Within r2SCAN+rVV10, TlCu3O4 [Fm-3m] is found to have a heat of formation of -0.73 eV/atom.
Within DFT-r2SCAN, VFe2Rh [F-43m] is found to have a crystallographic density Dx of 8.62 g/cm³, a signed distance to the hull of all other phases (positive above) of 95 meV/atom, a cohesive energy Ec of 5.00 eV/atom and a Fermi-level density of states of 0.87 per eV per atom.
Within DFT-r2SCAN, Cs2AgInCl6 double perovskite is found to have a rigidity modulus of 12 GPa and a Young's modulus E of 32 GPa.
Within DFT-PBE, EuNi2P2 [I4/mmm] is found to have a maximum local magnetic moment of 6.56 Bohr magnetons, a μ0M of 0.00 T, an absolute DOS spin polarization at EF of 0.0 % and an energy of the lowest non-ferromagnetic order relative to the ferromagnetic state of -15 meV per magnetic atom.
Within DFT-PBE, Y2ScVO6 [P21/c] is found to have a heat of formation of -3.20 eV/atom.
Cs3LuBr6 [P21/c] was studied in r2SCAN+rVV10, where its heat of formation equals -2.09 eV/atom.
CoF3 [C2/c] was studied in r2SCAN+U, where its stabilization energy of the best altermagnetic state over the best non-altermagnetic state equals 28.5 meV per magnetic atom, its average altermagnetic (AM) splitting of opposite-spin bands equals 0.055 eV and its maximum altermagnetic spin splitting equals 0.27 eV.
Within DFT-r2SCAN, RbMn2Sb2 [I4/mmm] is found to have a calculated E_gap of 0.00 eV.
Within DFT-r2SCAN, BaGeO2 [Cc] is found to have a crystallographic density Dx of 5.33 g/cm³ and a cohesive energy Ec of 5.04 eV/atom.
Within DFT-r2SCAN, Na2UTiO6 [R-3] is found to have a crystallographic density Dx of 5.75 g/cm³, a signed distance to the hull of all other phases (positive above) of 30 meV/atom and a cohesive energy Ec of 5.88 eV/atom.
LiFeCl4 [P21/c] was studied in r2SCAN+U+rVV10, where its heat of formation equals -1.36 eV/atom.
Within DFT-r2SCAN, YMoF6 [Fm-3m] is found to have a crystallographic density Dx of 3.30 g/cm³, a signed distance to the hull of all other phases (positive above) of 56 meV/atom and a cohesive energy Ec of 5.36 eV/atom.
Within r2SCAN+rVV10, KOs2O5(OH) [Cc] is found to have an average volume per atom of 13.4 Å^3/atom.
Ge5As4Te5 [R3m] was studied in r2SCAN+D4, where its net magnetization equals 0.00 μB per atom.
Li2Co2(PO4)(P2O7) [Cm] was studied in r2SCAN+U, where its heat of formation equals -2.22 eV/atom.
Na2FeO3 [P-3m1] was studied in r2SCAN+U, where its heat of formation equals -1.50 eV/atom.